The (010) surface of ScPtGa (Pnma) (6.5 Å film) was studied in r²SCAN, where its E_vac − EF equals 4.34 eV.